Computed values

| crystal | symmetry | theory | remark | energy of mixing from AlP and GaP in the F-43m structure [meV/atom] |
|---|---|---|---|---|
| ordered Al0.25Ga0.75P | P-43m, no. 215 | PBE0 | doubtful: it includes the strain energy of another functional's geometry | 2.048 |